Compound & Symmetry & Case & Functional & Remark & Result \\
\hline
gaseous Sc(tBu)Cl2⁻ & - & doublet, anion of: (tert-butyl)dichloroscandium & ωB97X-D3(BJ) & - & Sc–C distance (center to ligand) 2.270 Å; Sc–Cl distance (center to ligand) 2.415 Å; minimum bond angle θ(C–Sc–Cl) 113 deg; largest ∠C–Sc–Cl 117 deg; bond angle ∠(Cl–Sc–Cl) 130 deg \\
amorphous Ga-Zn oxide (Ga:Zn = 5:1) & - & O atom (bonded to 3 Ga; 2.86 Å from the defect) at interstitial H (charge -1; as H on metal; nearest metals Zn at 1.6 Å, Ga at 1.7 Å, Ga at 3.0 Å, Ga at 3.1 Å and Ga at 3.6 Å) & LAK on r²SCAN geometries & such values missed their lab check; a learned potential made the glass; usually not the lowest form at this charge & nuclear quadrupole coupling constant C_Q of ¹⁷O 5.26 MHz \\
cubic Y2O3 & Ia-3 & Ca on Y's site next to interstitial H, charge 0, on the Y site with 6 O at 2.28 Å, atom: Ca with 6 O at 2.28 to 2.45 Å, part of the defect & HSE06 ΔSCF on r²SCAN geometries & such values missed their lab check, which had only other elements & Ca 2p core-level shift with respect to Ca_Y in the -1 charge state 0.38 eV \\
GaN with Si$_{3}$N$_{4}$ films on its polar faces & - & Ga atom (bonded to 4 N at 1.85 to 1.99 Å; 2.5 Å from the defect's centre; 1.6 Å into the GaN from the interface at the N face (000-1) of GaN) at a Si dangling bond (backed by three N) (charge +1; 0.6 Å into the amorphous Si3N4 from the interface at the N face (000-1) of GaN) in a stack & hybrid DFT (HSE06) & one small model of the interface & ground-state IAO charge of Ga 0.84 e \\
a-Ga-Zn-O (cation ratio Ga:Zn = 2:1) & - & H atom (neighbours Ga at 1.56 Å (which has 3 O); nearest O at 2.66 and 2.70 Å) at an O vacancy holding one H (charge +1; as H on metal; the missing O was bonded to 3 Ga; nearest metals Ga at 1.6 Å, Ga at 2.7 Å, Ga at 3.2 Å, Ga at 3.4 Å and Zn at 3.4 Å) & DFT (r2SCAN) & such values missed their lab check, which had only other elements; a learned potential made the glass & ²H quadrupole coupling constant C_Q 0.072 MHz; electric field gradient asymmetry parameter 0.09 \\
otherwise H-terminated Ge(001)-(2×1) & - & reaction SiHCl3(g) → SiCl3* + H* (dissociative adsorption; SiCl3 goes to the Sn atom and H to the Ge atom) at the two atoms of one dimer (bare Ge and bare Sn), 2.56 nm² cell & transition-state theory on HSE06-D3(BJ)//r²SCAN+rVV10 with a ωB97M-V cluster correction & r2SCAN+rVV10 missed its lab check on barriers & base-10 logarithm of the per-site rate (s⁻¹, per free site) of barrier crossing from the gas at 1 Torr and 300 °C -3.6; base-10 logarithm of the per-site rate (s⁻¹, per free site) of barrier crossing from the gas at 1 Torr and 400 °C -2.9; base-10 logarithm of the per-site rate (s⁻¹, per free site) of barrier crossing from the gas at 1 Torr and 500 °C -2.3; log10[k(300 °C)/s⁻¹], starting from the adsorbed state 2.6; log10[k(400 °C)/s⁻¹], starting from the adsorbed state 4.0; log10[k(500 °C)/s⁻¹], starting from the adsorbed state 5.0 \\
clean InAs(111)B-2×2 & - & reaction SiH4(g) → SiH3* + H* (dissociative adsorption) at two atoms of one trimer (bare As and bare As), 1.92 nm² cell & ωB97M-V//r²SCAN+rVV10 & r2SCAN+rVV10 missed its lab check on barriers & activation energy with respect to the adsorbed reactant 2.36 eV; E$_{TS}$ − E(separated reactants) 1.99 eV; ΔE‡_overall, largest rise from any state to a subsequent one 2.36 eV \\
TiN(111)/Hf$_{0.5}$Zr$_{0.5}$O$_{2}$ (orthorhombic)/TiN(111) + 5.6 O/nm² & - & Ti atom (bonded to 1 C at 2.09 Å and 5 N at 2.10 to 2.17 Å; bonded to the added C; 2.3 Å into the electrode from the electrode's outer plane that the polarization points towards) at C on N's site (1.1 Å into the electrode from the electrode's outer plane that the polarization points towards) in a stack & LAK ΔSCF on r²SCAN geometries & atoms' shifts narrowly missed their lab check; one small model of the interface; the oxide has a head-to-head domain wall & Ti 2p3/2 core-electron binding energy (CEBE) from the Fermi level, with one-line calibration to experiment 454.97 eV; Ti 2p CLS vs. the average BE in the defect-free electrode interior -0.05 eV \\
reactant-side complex (gas-phase protolysis, Ga(CH$_{3}$)$_{2}$(NH$_{2}$) + NH$_{3}$ → Ga(CH$_{3}$)(NH$_{2}$)$_{2}$ + CH$_{4}$) & - & singlet & r²SCAN-D4//ωB97X-D3(BJ) & not checked against measurements & enthalpy relative to the separated reactants at 298 K -61.5 kJ mol⁻¹ \\
hexagonal AlN (aluminum nitride) & P6$_{3}$mc & (10-10) cleavage with Te replacing N atoms at the fracture plane, wurtzite structure, 1.62 Te per nm² or 1 per 4 primitive cells of the plane, neutral cell, cut between atomic planes 1.79 Å apart, with Al and N outermost on both sides & DFT (r2SCAN) & - & rigid separation energy in the large-separation limit 4.710 J m⁻² \\
amorphous phase of In-Ga-Zn-O with 2:3:1 cation stoichiometry & - & O atom (bonded to 2 In, 1 Ga and 1 Zn at 1.95 to 2.34 Å), defect-free, quenched sample 7 & r²SCAN with semicore states & such values missed their lab check; a learned potential made the glass & nuclear quadrupole coupling constant C_Q of ¹⁷O 2.79 MHz \\
AlI$_{3}$_ad on the CoAl(110) facet terminated by both Al and Co and already bearing Cl adatoms at an areal density of 6.6 nm⁻² & - & 0.91 nm² cell & optB88-vdW//rev-vdW-DF2 & the same calculation in rev-vdW-DF2 missed its lab check on clean surfaces; the layer rearranges into a higher form than its reference, and a lower one may exist & ΔE$_{ads}$ (negative for stable adsorption) -1.49 eV \\